{"formula": "trigonal ZrPt2S5Se", "sg": "No. 156", "xc": "DFT-LDA", "density of states within about 0.2 eV of the Fermi level [states/eV per atom]": 0.146}
{"formula": "tetragonal MoCu6Zn", "sg": "No. 123", "xc": "DFT (r2SCAN)", "remark": "without LO-TO splitting", "highest zone-center phonon [cm-1]": 248}
{"formula": "cubic La3ScO", "sg": "No. 221", "xc": "hybrid DFT (HSE06)", "formation energy [eV/atom]": -1.15}
{"formula": "monoclinic MoTlOCl4", "sg": "No. 5", "case": "-0.75% biaxial strain parallel to (100)", "xc": "rVV10", "magnetic moment [μB/atom]": 0.14}